transition-state theory on r2SCAN+rVV10 (no better than guessing on published processes) run on pristine Mo(110) compared with an amorphous Si₃N₄ surface carrying 4.3 NH₂ and 4.3 NH groups per nm², initial uptake of MoO2Cl2 after the inhibitor pivalic acid (100 Pa; a layer with a one-molecule gap in each cell wherever it stays), partial pressure of the precursor: 10 Pa (remark: this method missed its lab check on sticking probabilities; first steps on ideal surfaces, not a film's selectivity; one patch of a glass that a learned potential made; the slab has a lower form; this approach missed its lab check on selectivity) finished: orders of magnitude by which uptake on Mo(110) is faster than on Si₃N₄ at 250 °C = 9.4